{"formula": "rubidium zirconium selenide Rb4ZrSe4", "sg": "P-43m", "xc": "PBEsol", "cell volume per atom [Å3/atom]": 36.9}
{"formula": "bismuth aluminum iron oxide Bi2AlFeO6", "sg": "R3", "case": "ε_[0001] = -1.5%, uniaxial", "xc": "MACE-MPA-0 (machine-learned potential)", "remark": "not the ground state", "cell volume per atom [Å3/atom]": 12.2}